Computed values

* monoclinic BF5Pd [C2/c]: HSE06 calculated least direct gap 3.15 eV, calculated band gap with spin-orbit coupling 3.08 eV
* tetragonal AgAuIn2S4 [I-42m]: HSE06 calculated least direct gap 0.78 eV, calculated band gap with spin-orbit coupling 0.69 eV, calculated least direct gap with spin-orbit coupling 0.69 eV
* orthorhombic CrPS3 [Pnma]: HSE06 calculated least direct gap 1.38 eV
* monoclinic BiNa3Te6Tm2 [C2/m]: r2SCAN+rVV10 (remark: 4f levels left out) calculated least direct gap 2.43 eV